DFT results

r2SCAN run on non-crystalline InGaZnO₄ formed by cooling at 3 kelvin per picosecond, O atom (bonded to 3 Ga; 3.09 Å from the defect) at an O vacancy (charge +2; the missing O was bonded to 2 In and 1 Zn; nearest metals In at 2.2 Å, Zn at 2.5 Å, Ga at 2.9 Å, In at 3.4 Å and Zn at 3.5 Å) (remark: such values missed their lab check; a learned potential made the glass) finished: ¹⁷O NMR quadrupolar coupling parameter C_Q = 6.01 MHz, EFG asymmetry parameter η = 0.48
PBEsol run on W2 adsorbed on NH₂-terminated α-cristobalite SiO₂(101) with 4.9 groups per nm², lowest-energy structure found, unreacted with the surface (remark: the same calculation in r2SCAN+rVV10 missed its lab check; may include a change of the surface itself; rests on an intact structure that is metastable against reacting with the surface; the surface is metastable, as it has a lower form; the flat form isn't level) finished: average adatom–adatom binding energy per atom of the cluster, isolated-adatom reference (positive = attractive) = 2.46 eV, ΔE for detaching one adatom to infinite separation on the surface = 4.93 eV
r2SCAN+rVV10 run on Ge(100) (2×1) reconstructed surface with every dimer atom capped by one H, butanethiol adsorbed, 1.28 nm² supercell finished: d_min(H_mol–H_surf) = 2.18 Å
HSE06 run on 2H-aluminum nitride, Nᵢ, charge -2, spin 1/2, about Cs symmetry, nucleus: N with 4 Al at 1.75 to 1.97 Å, with the most spin (remark: this charge is never the stable one) finished: smallest-magnitude principal value of the ¹⁴N hyperfine tensor = 21.8 MHz, ¹⁴N HFC principal value Aii (second largest in magnitude) = 22.3 MHz, ¹⁴N hyperfine A-tensor eigenvalue with the largest absolute value = 93.1 MHz, core contribution to A_iso(¹⁴N) = -23.8 MHz
CCSD(T)//ωB97X-D3(BJ) run on Fe(CO) + I channel of gas-phase FeI(CO) dissociation (remark: not checked against measurements; a ground state's spin is unsure) finished: energy required to break the bond at T = 0 K = 3.71 eV
r2SCAN on r2SCAN+rVV10 geometries run on bare α-Al₂O₃ (0001) substrate, surface Al atom (bonded to 5 O; 1.5 Å below the adsorbate-free surface's top heavy atom) beside reacted SiI4 (split into I3Si (on Al and O) and I (on Al)), adsorbed at a surface density of 0.73 × 10¹⁴ per cm² (remark: other products may be lower) finished: ground-state q_Bader(Al) = 2.49 e, Bader atomic charge q(Al) in the core-hole final state, hole charge counted = 2.93 e
HSE06 (relaxed in HSE06) run on F-doped amorphous Ga-Zn-O (one F_O, Ga:Zn = 2:1), for EF at the conduction band minimum and ½F₂ and ½O₂ reservoirs, at the oxygen site formerly bound to gallium at 1.85 and 2.03 Å and zinc at 2.12 and 2.15 Å (remark: a learned potential made the glass; not checked against measurements; one site in one model; includes a lasting rearrangement of the glass) finished: E^f (q = -1) = 0.54 eV
HSE06-D3(BJ)//r2SCAN+rVV10 run on otherwise H-terminated Si(001)-(2×1) with nonrebonded SB steps, reaction GeCl2(g) → GeCl2* (addition to dangling bonds; the Ge atom bridges the two sites) at two neighbouring atoms of a step's edge (bare Si and bare Si), 4.73 nm² surface cell (remark: not checked against measurements) finished: reaction energy from separated reactants to product = -1.95 eV
PBEsol on rescaled r2SCAN geometries run on tetragonal tantalum phosphide (TaP) (I4₁md), free-standing [110] nanowire (d = 1.24 nm), 36 atoms per unit cell, composition Ta₁₈P₁₈ (remark: this method missed its lab check on elements' work functions; partly reconstructed from the ideal cut) finished: WF = 4.51 eV
RPBE ΔSCF on r2SCAN+rVV10 geometries run on adsorbate-free Co (0001) facet, surface Co atom (bonded to 9 Co, and to 2 C and Ru of the adsorbate; level with the adsorbate-free surface's top heavy atom) beside the adsorbed product of the step Ru(dmbd)(CO)3 → Ru(dmbd)(CO)2* + CO* (dmbd = 2,3-dimethylbutadiene), adsorbed at a surface density of 1.19 × 10¹⁴ per cm² (remark: its lab check passed, but had no case like this; its calibration, in a metal, may not carry over; the product may have lower forms; about the mean of a spin-split line) finished: Co 2p3/2 BE (vs. EF, one-point calibration to experiment) = 778.23 eV
r2SCAN with semicore states run on amorphous phase of In-Ga-Zn-O with 1:3:2 cation stoichiometry, Ga atom (bonded to 4 O at 1.79 to 1.90 Å), defect-free, melt-quenched sample 5 (remark: such values missed their lab check; a learned potential made the glass) finished: ⁷¹Ga quadrupolar coupling constant C_Q = -25.0 MHz
r2SCAN+rVV10 run on freestanding Hf₀.₅Zr₀.₅O₂ membrane with (010) faces and 4 cation layers, derived from the antipolar orthorhombic Pbca polymorph, clean slab, Hf and Zr on alternating planes, indexed to a 10.0 × 5.2 × 5.1 Å bulk cell (remark: not checked against measurements) finished: tensile (+) or compressive (−) surface stress along the cell's 5.06 Å axis = -2.29 N/m, surface stress f⊥ (perpendicular to the 5.06 Å cell edge, positive for tension) = -4.52 N/m, absolute shear surface stress along the 5.06 Å lattice vector = 0.00 N/m
ωB97M-V/SMD//B3LYP-D4 run on aqueous-phase H₂O₂/HF oxidation of the Si–Si bond in a SiH(SiH₃)₂-SiH₃ cluster representing silicon, 3 extra waters included explicitly, relative to the preassociated etchant at 1 M, multistep oxidation path (remark: this method missed its lab check) finished: ΔE‡_elec(gas) contribution to ΔG‡ (25 °C) = 99.9 kJ mol⁻¹, continuum solvation contribution to the Gibbs energy of activation at 25 °C = -24.2 kJ mol⁻¹, vibrational zero-point term in the activation Gibbs energy at T = 25 °C = -3.7 kJ mol⁻¹, thermal enthalpy correction to ΔG‡ (excluding ZPE) at 25 °C = 0.2 kJ mol⁻¹, entropic barrier −TΔS‡ at 25 °C = 52.0 kJ mol⁻¹
r2SCAN run on FeB-type titanium monosilicide (remark: not checked against measurements) finished: combined area of the spin-up and spin-down Fermi surfaces = 9.80 Å⁻², mean Fermi velocity vF = 3.93 ×10⁵ m/s, DOS at EF = 0.236 states/(eV atom)
r2SCAN-D4//ωB97X-D3(BJ) run on the gas-phase ion-pair formation e⁻ + SiH3Me → SiH2Me⁺ + H⁻ + e⁻ (remark: not checked against measurements) finished: minimum energy thermochemically required for the reaction at 0 K = 10.58 eV
r2SCAN run on Cl solute atom at the [0001]-tilt Σ7 (213̄0) symmetric GB in hexagonal close-packed Ru, replacing Ru at the most open boundary site, coverage of one solute atom per 0.61 nm² (remark: this method missed its lab check) finished: segregation energy relative to a substitutional site in bulk Ru (negative = favorable segregation) = -2.07 eV